Computed values

| compound | symmetry | theory | ΔH_f [eV per atom] |
|---|---|---|---|
| orthorhombic WPt2 | No. 71 | r²SCAN | -0.35 |
| WMoGe2 | P-6m2 | r²SCAN | 0.11 |
| orthorhombic YPdAs | No. 62 | PBEsol | -1.25 |
| rhombohedral CaLaAsSe | No. 160 | r²SCAN | -2.02 |